First-principles data

Q: What does r²SCAN give for AlNiPt₂ (space group I4/mmm, tetragonal)?
A: The volume-normalised absorption cross-section of a small spherical particle in water over 400–700 nm is 14 μm²/μm³ and the volume-normalised absorption cross-section of a small spherical particle in water over 700–1350 nm is 5.1 μm²/μm³.

Task: estimate the r²SCAN+rVV10 result for the 119Sn Mössbauer resonance in Sn₃AuSb₂ (space group Immm, orthorhombic).
Answer: average isomer shift relative to CaSnO₃ or SnO₂ 2.64 mm/s

Task: estimate the r²SCAN result for Ga₄Ni₂Co (space group I4/mmm, tetragonal).
Answer: Bader volume averaged over Co sites 12.4 Å3, Bader volume averaged over Ni sites 12.8 Å3 and Bader volume averaged over Ga sites 13.6 Å3

Task: estimate the r²SCAN+rVV10 shifted to the HSE06 gap result for C₆H₁₀CuLi₂O₁₁ (space group P-1, triclinic).
Answer: RI (long-wavelength limit) 1.55, high-frequency relative permittivity 2.40, refractive index n (λ = 589 nm) 1.56, birefringence in the long-wavelength limit 0.199, Δn(589 nm) 0.210 and Abbe coefficient 61

Q: What does r²SCAN+U+rVV10 give for MnGe₃Cl₈ (space group P1, triclinic)?
A: The electron density-of-states effective mass is 2.1 m_e, the conduction-band effective DOS at 300 K is 7.6e+19 cm⁻³, the CB1–CB2 separation within the CBM spin channel is 0.06 eV, the effective mass (holes) is 1.2 m_e, the hole density-of-states effective mass is 3.2 m_e and the effective DOS Nv (T = 300 K) is 1.4e+20 cm⁻³.

Task: estimate the r²SCAN result for MnZr4Se8 (space group C2/m).
Answer: Bader volume averaged over Mn sites 12.3 Å3, Bader volume averaged over Zr sites 13.7 Å3 and Bader volume averaged over Se sites 30.7 Å3

Q: What does r²SCAN+rVV10 give for ScAgBaTe₂Se (space group Cmcm, orthorhombic)?
A: The hole effective mass along a is 0.23 m_e, the mh* along b is 0.68 m_e and the m*h,∥c is 0.93 m_e.

Q: What does r²SCAN give for PdSe2 (space group C2/c)?
A: The elastic stiffness C11 is 111 GPa, the elastic stiffness C12 is 47.3 GPa, the elastic stiffness C13 is 26.8 GPa, the elastic stiffness C22 is 55.9 GPa, the elastic stiffness C23 is 24.9 GPa and the elastic stiffness C33 is 162 GPa.